At the DFT-PBEsol level, Al2BiBO6 in C2 shows a theoretical density of 5.127 g/cc, a mean nearest-neighbour (NN) spacing of 1.637 angstrom, a unit-cell parameter a of 7.887 angstrom, a unit cell dimension b of 4.387 angstrom, a cell length c of 7.117 angstrom and a conventional-cell β of 103.4 °.
At the DFT-r2SCAN level, Ni3Ag2CuO6 in C2/m shows a theoretical density of 6.959 g/cc, a mean nearest-neighbour (NN) spacing of 1.913 angstrom, a unit-cell parameter a of 5.042 angstrom, a unit cell dimension b of 8.763 angstrom, a cell length c of 6.178 angstrom and a conventional-cell β of 105.4 °.